Compound; Symmetry; Case; Method; Remark; Result
CoSi; P213; unsupported 1.75-nm-thick nanosheet with (100) faces, made, 32 atomic planes, top and bottom Co/Si-terminated and truncated 0.87 Å above the next Co/Si plane; RPBE on rescaled r2SCAN geometries; functionals differ widely on its moments; N(E_F) 0.465 states/(eV atom)
clean Si(001)-2×1 covered by a two-atomic-layer Ge overlayer; -; reaction GeH4(g) → GeH3* + H* (dissociative adsorption) at the two atoms of one dimer (bare Ge and bare Ge), cell cross-section 2.36 nm² parallel to the surface; transition-state theory on r2SCAN+rVV10; this method missed its lab check on barriers; "log rate (base 10, s⁻¹ per free site) with the gas at 1 Torr as the initial state, at 400 °C 0.6; log rate (base 10, s⁻¹ per free site) with the gas at 1 Torr as the initial state, at 600 °C 1.2; log rate (base 10, s⁻¹ per free site) with the gas at 1 Torr as the initial state, at 800 °C 1.7; log rate (base 10, s⁻¹ per free site) with the gas at 1 Torr as the initial state, at 1000 °C 2.0; log10(k/s⁻¹) from the adsorbed state at 400 °C 7.3; log10(k/s⁻¹) from the adsorbed state at 600 °C 8.5"
SiCl2 adsorbed on the clean anatase TiO2(101) surface; -; adsorbed without dissociation, 0.86/nm²; rev-vdW-DF2//r2SCAN+rVV10; "not checked against measurements; the gap nearly closes, so it's sensitive to the cell and method"; ΔE_ads (negative means binding) -2.97 eV
monoclinic (P21/c) Hf0.5Zr0.5O2 with Gd on 6.25% of the cation sites, Ga on 6.25% of the cation sites and compensating vacancies on 3.12% of the O sites; -; stress-free, one quasi-random Hf14Zr14Gd2Ga2O62 cell; r2SCAN+rVV10; not checked against measurements; "Hill bulk modulus, B_H 169 GPa; polycrystalline shear modulus in the Hill approximation 79 GPa"